We ran PBE0-D3(BJ)/SMD//B3LYP-D4 on H2SO5 oxidation of the Ge–Ge linkage of Ge(GeH3)(OH)2-GeH3 (a molecular model of germanium) in water (3 further explicit waters, etchant at 1 mol/L, its parts already together, multistep oxidation) (remark: this method missed its lab check; ωB97M-V's barriers for Ge and SiGe are far above those from measured etch rates) and found that its activation free energy at 25 °C (largest rise from the reactants or any earlier minimum) is 88.4 kJ mol⁻¹ and its lg(k/s⁻¹) per bond from Eyring theory at 25 °C and c(preassociated etchant) = 1 mol/L is -2.7. We ran ωB97M-V/SMD//B3LYP-D4 on the aqueous oxidation of the Si-Si bond of SiH2-SiH2 in the ring SiH2(SiH2)5 (a cluster model of amorphous silicon) by peracetic acid (3 further explicit waters, etchant at 1 mol/L, one-step oxidation) (remark: this method missed its lab check) and found that its activation free energy at 25 °C (largest rise from the reactants or any earlier minimum) is 117.4 kJ mol⁻¹, its log₁₀(k_TST/s⁻¹) per bond (25 °C, [etchant] = 1 M) is -7.8 and its log_10 of the per-bond second-order Eyring rate constant (M⁻¹ s⁻¹) at 25 °C in the dilute limit is -7.8. When the HF-mediated splitting of the Zr–O bond in the Zr(OSiH3)2(OH)-OSiH3 cluster model of zirconium silicate in aqueous media (3 further explicit waters, etchant at 1 mol/L, a path on which the metal first binds the new group) is calculated with ωB97M-V/C-PCM//B3LYP-D4 (remark: this method missed its lab check; the metal has fewer neighbors than in many solids, so may react far more easily than its film; the metal may hold too few waters; ωB97M-V's barriers on metals are below measured ones; forms with a further bridge, which can be much lower, were left out), the activation free energy at 25 °C (largest rise from the reactants or any earlier minimum) is 70.1 kJ mol⁻¹ and the log₁₀(k_TST/s⁻¹) per bond (25 °C, [etchant] = 1 M) is 0.5. We ran r2SCAN-D4/SMD//B3LYP-D4 on the aqueous reaction Si(NH2)2(OH)-NH2 + H3PO4 + H3O⁺ (Si–N cleavage, silicon nitride cluster model) (3 further explicit waters, etchant at 1 mol/L, its parts already together, associative path) (remark: this method missed its lab check; ωB97M-V's Si-N barriers are far below those from measured etch rates) and found that its activation free energy at 25 °C (largest rise from the reactants or any earlier minimum) is 42.5 kJ mol⁻¹ and its lg(k/s⁻¹) per bond from Eyring theory at 25 °C and c(preassociated etchant) = 1 mol/L is 5.3. We ran ωB97M-V/SMD//B3LYP-D4 on the aqueous cleavage of the Mo-O bond of MoO2(OH)-OMoO2OH (a cluster model of MoO3) by HF2⁻ (1 further explicit water, etchant at 1 mol/L, a path on which the metal first binds the new group) (remark: this method missed its lab check; the metal has fewer neighbors than in many solids, so may react far more easily than its film; the metal may hold too few waters; with so few waters the barrier may be far off; ωB97M-V's barriers on metals are below measured ones; forms with a further bridge, which can be much lower, were left out) and found that its activation free energy at 25 °C (largest rise from the reactants or any earlier minimum) is 32.5 kJ mol⁻¹ and its log₁₀(k_TST/s⁻¹) per bond (25 °C, [etchant] = 1 M) is 7.1. We ran LC-ωPBE-D3(BJ)/SMD//B3LYP-D4 on the Sc-O bond-breaking step in the wet etch of Sc(OH)2(H2O)-OSi(OH)3 (cluster model of Sc silicate) by aqueous H2O2 (O-O bond retained) (3 further explicit waters, etchant at 1 mol/L, a path on which the metal first binds the new group) (remark: this method missed its lab check; the metal has fewer neighbors than in many solids, so may react far more easily than its film; the metal may hold too few waters; ωB97M-V's barriers on metals are below measured ones; forms with a further bridge, which can be much lower, were left out) and found that its activation free energy at 25 °C (largest rise from the reactants or any earlier minimum, on or off the pathway) is 47.2 kJ mol⁻¹ and its log₁₀(k_TST/s⁻¹) per bond (25 °C, [etchant] = 1 M) is 4.5. When Si–Si bond rupture on H₂O attack in aqueous medium (silicon represented by the cluster Si(SiH3)(OH)2–SiH3) (6 further explicit waters, in pure water, an alternative to the lowest path found, associative path) is calculated with r2SCAN-D4/SMD//B3LYP-D4 (remark: this method missed its lab check), the activation free energy at 25 °C (largest rise from the reactants or any earlier minimum) is 73.5 kJ mol⁻¹. When the Si(NH2)3-N(SiH3)2 + H2O reaction in aqueous solution (H2PO4⁻-assisted Si–N cleavage, silicon nitride cluster model) (3 further explicit waters, etchant at 1 mol/L, associative path) is calculated with ωB97M-V/C-PCM//B3LYP-D4 (remark: this method missed its lab check; another of the molecules may react from a side branch more easily; a lower path may exist; ωB97M-V's Si-N barriers are far below those from measured etch rates), the activation free energy at 25 °C (largest rise from the reactants or any earlier minimum) is 76.6 kJ mol⁻¹ and the log₁₀(k_TST/s⁻¹) per bond (25 °C, [etchant] = 1 M) is -0.6. When the aqueous cleavage of the Si-O bond of Si(C(CH3)3)(CH3)2-OSiH3 (a cluster model of a silylated oxide or low-k film) by F⁻ (3 further explicit waters, etchant at 1 mol/L, associative path) is calculated with ωB97M-V/C-PCM//B3LYP-D4 (remark: this method missed its lab check), the activation free energy at 25 °C (largest rise from the reactants or any earlier minimum) is 104.3 kJ mol⁻¹ and the log₁₀(k_TST/s⁻¹) per bond (25 °C, [etchant] = 1 M) is -5.5. We ran ωB97M-V/C-PCM//B3LYP-D4 on solution-phase oxidation of the Ge-Ge linkage of GeH(GeH3)(OH)-GeH3 (a molecular cluster representing germanium) by H2O2 together with HCl in water (3 further explicit waters, etchant at 1 mol/L, its parts already together, multistep oxidation) (remark: this method missed its lab check; ωB97M-V's barriers for Ge and SiGe are far above those from measured etch rates) and found that its activation free energy at 25 °C (largest rise from the reactants or any earlier minimum) is 112.4 kJ mol⁻¹ and its lg(k/s⁻¹) per bond from Eyring theory at 25 °C and c(preassociated etchant) = 1 mol/L is -6.9. When the aqueous cleavage of the Si-O bond of SiF3-OGa(OH)2(H2O) (a cluster model of a silicate of Ga) by water (helped by H3PO4) (3 further explicit waters, etchant at 1 mol/L, associative path) is calculated with PBE0-D3(BJ)/SMD//B3LYP-D4 (remark: this method missed its lab check; the vibrations don't confirm a saddle; the metal has fewer neighbors than in many solids, so may react far more easily than its film; the metal may hold too few waters; forms with a further bridge, which can be much lower, were left out), the activation free energy at 25 °C (largest rise from the reactants or any earlier minimum, on or off the pathway) is 44.6 kJ mol⁻¹ and the log₁₀(k_TST/s⁻¹) per bond (25 °C, [etchant] = 1 M) is 5.0. When the reaction of NH2O⁻ with GeH2(GeH3)-H (a germanium cluster model) in water that breaks the Ge–H bond (3 further explicit waters, etchant at 1 mol/L, an alternative to the lowest path found, associative path) is calculated with ωB97M-V/C-PCM//B3LYP-D4 (remark: this method missed its lab check; ωB97M-V's barriers for Ge and SiGe are far above those from measured etch rates), the activation free energy at 25 °C (largest rise from the reactants or any earlier minimum) is 118.7 kJ mol⁻¹. We ran ωB97M-V/C-PCM//B3LYP-D4 on the GeH2(OH)-SeGeH3 + H2O2 reaction in water (Ge–Se bond oxidation, cluster model of GeSe) (3 further explicit waters, etchant at 1 mol/L, an alternative to the lowest path found, multistep oxidation) (remark: this method missed its lab check; probably too high, as this functional overestimates saddles with a long O-O bond) and found that its activation free energy at 25 °C (largest rise from the reactants or any earlier minimum) is 153.3 kJ mol⁻¹. When Hf-O bond breaking by OH⁻(aq) in HfO2 modeled as a Hf(OH)3-OHf(OH)3 cluster (4 further explicit waters, etchant at 1 mol/L, hydrolysis) is calculated with r2SCAN-D4/SMD//B3LYP-D4 (remark: this method missed its lab check; the metal has fewer neighbors than in many solids, so may react far more easily than its film; the metal may hold too few waters; ωB97M-V's barriers on metals are below measured ones; forms with a further bridge, which can be much lower, were left out), the activation free energy at 25 °C (largest rise from the reactants or any earlier minimum) is 54.3 kJ mol⁻¹ and the log₁₀(k_TST/s⁻¹) per bond (25 °C, [etchant] = 1 M) is 3.3. We ran ωB97M-V/SMD//B3LYP-D4 on the aqueous cleavage of the Si-P bond of Si(OH)3-PH2 (a cluster model of phosphorus-doped silicon) by OH⁻ (3 further explicit waters, etchant at 1 mol/L, associative path) (remark: this method missed its lab check) and found that its activation free energy at 25 °C (largest rise from the reactants or any earlier minimum) is 52.2 kJ mol⁻¹, its log₁₀(k_TST/s⁻¹) per bond (25 °C, [etchant] = 1 M) is 3.6 and its log_10 of the per-bond second-order Eyring rate constant (M⁻¹ s⁻¹) at 25 °C in the dilute limit is 5.9. When Sc-N bond breaking by OH⁻(aq) in ScN modeled as a Sc(OH)F(H2O)-NHSc(OH)2(H2O) cluster (3 further explicit waters, etchant at 1 mol/L, hydrolysis) is calculated with ωB97M-V/SMD//B3LYP-D4 (remark: this method missed its lab check; the metal has fewer neighbors than in many solids, so may react far more easily than its film; the metal may hold too few waters; ωB97M-V's barriers on metals are below measured ones; forms with a further bridge, which can be much lower, were left out), the activation free energy at 25 °C (largest rise from the reactants or any earlier minimum) is 43.3 kJ mol⁻¹ and the log₁₀(k_TST/s⁻¹) per bond (25 °C, [etchant] = 1 M) is 5.2. We ran ωB97M-V/SMD//B3LYP-D4 on H2O2 oxidation of the Ge–Ge linkage of Ge(OH)2F-GeH3 (a molecular model of germanium) in water (3 further explicit waters, etchant at 1 mol/L, an alternative to the lowest path found, multistep oxidation) (remark: this method missed its lab check; ωB97M-V's barriers for Ge and SiGe are far above those from measured etch rates) and found that its activation free energy at 25 °C (largest rise from the reactants or any earlier minimum) is 117.3 kJ mol⁻¹. When HF-mediated hydrolytic cleavage of the Si–Cl bond of SiCl2(OH)-Cl in water (3 further explicit waters, etchant at 1 mol/L, an alternative to the lowest path found, associative path) is calculated with r2SCAN-D4/SMD//B3LYP-D4 (remark: this method missed its lab check), the activation free energy at 25 °C (largest rise from the reactants or any earlier minimum) is 50.2 kJ mol⁻¹. We ran LC-ωPBE-D3(BJ)/SMD//B3LYP-D4 on the aqueous cleavage of the Ge-Ge bond of Ge(OGeH3)(GeH3)2-GeH3 (a cluster model of germanium under its native oxide) by HF (3 further explicit waters, etchant at 1 mol/L, direct path with no adduct) (remark: this method missed its lab check; ωB97M-V's barriers for Ge and SiGe are far above those from measured etch rates) and found that its activation free energy at 25 °C (largest rise from the reactants or any earlier minimum) is 155.7 kJ mol⁻¹ and its log₁₀(k_TST/s⁻¹) per bond (25 °C, [etchant] = 1 M) is -14.5. When Si–Si bond cleavage in the silicon cluster model SiH2(OH)-SiH3 by HF2⁻ in the presence of NH4⁺ in aqueous solution (3 further explicit waters, etchant at 1 mol/L, its parts already together, associative path) is calculated with DLPNO-CCSD(T)/CBS//B3LYP-D4 plus ωB97M-V/SMD solvation (remark: this method missed its lab check; rough, as its top isn't a saddle), the activation free energy at 25 °C (largest rise from the reactants or any earlier minimum) is 80.1 kJ mol⁻¹ and the lg(k/s⁻¹) per bond from Eyring theory at 25 °C and c(preassociated etchant) = 1 mol/L is -1.2. When HF cleavage of the Si-O bond of SiH(CH3)2-OSiH3, a cluster model of a silylated oxide or low-k film, in water (3 further explicit waters, etchant at 1 mol/L, associative path) is calculated with ωB97M-V/SMD//B3LYP-D4 (remark: this method missed its lab check), the activation free energy at 25 °C (largest rise from the reactants or any earlier minimum) is 85.9 kJ mol⁻¹, the log₁₀(k_TST/s⁻¹) per bond (25 °C, [etchant] = 1 M) is -2.3 and the log_10 of the per-bond second-order Eyring rate constant (M⁻¹ s⁻¹) at 25 °C in the dilute limit is -2.3. We ran ωB97M-V/SMD//B3LYP-D4 on aqueous oxidation of a corner SiH-Si linkage in an H-terminated 10-atom Si cluster that represents the (111) surface, by H2O2 in the presence of HF (3 further explicit waters, etchant at 1 mol/L, its parts already together, one-step oxidation) (remark: this method missed its lab check) and found that its activation free energy at 25 °C (largest rise from the reactants or any earlier minimum) is 133.1 kJ mol⁻¹ and its lg(k/s⁻¹) per bond from Eyring theory at 25 °C and c(preassociated etchant) = 1 mol/L is -10.5. We ran ωB97M-V/C-PCM//B3LYP-D4 on Si–N bond cleavage by aqueous HF2⁻ in the silicon nitride cluster model Si(NH2)3-NH2 (2 further explicit waters, etchant at 1 mol/L, an alternative to the lowest path found, associative path) (remark: this method missed its lab check; ωB97M-V's Si-N barriers are far below those from measured etch rates) and found that its activation free energy at 25 °C (largest rise from the reactants or any earlier minimum) is 60.2 kJ mol⁻¹. We ran ωB97M-V/C-PCM//B3LYP-D4 on Ge-O bond breaking by HF2⁻(aq) in GeO2 modeled as a GeF3-OGe(OH)3 cluster (3 further explicit waters, etchant at 1 mol/L, associative path) (remark: this method missed its lab check) and found that its activation free energy at 25 °C (largest rise from the reactants or any earlier minimum, on or off the pathway) is 49.9 kJ mol⁻¹ and its log₁₀(k_TST/s⁻¹) per bond (25 °C, [etchant] = 1 M) is 4.1.